Calculated properties

| formula | space group | case | functional | N(E) within ~0.4 eV of EF [states/eV per atom] |
|---|---|---|---|---|
| CuAg5Sc6 | No. 71 | - | GGA-PBEsol | 0.963 |
| SnCdAsSb | No. 160 | In dopant on a Cd site, 1 in every 7 substituted | OFR2 | 0.150 |
| ZnRh5Mg2B2 | No. 127 | Ag dopant on a Mg site, 1 in every 8 substituted | HSE | 0.252 |
| La8As3P3N | No. 166 | neutral La vacancy (5-fold site), 30-site supercell | r²SCAN | 0.410 |
| Sc2SbTe | No. 166 | Zr dopant on a Sc site, 1 in every 14 substituted | mBEEF | 0.529 |
| RuRh2Pt6 | C2/m | neutral Ru vacancy, 36-atom cell | GGA-PBEsol | 1.427 |
| GaIr3La2 | No. 166 | neutral La vacancy, 24-site supercell | r²SCAN | 0.525 |
| AlGa4Fe | No. 140 | In dopant on an Al site, 1 in every 4 substituted | TASK | 0.369 |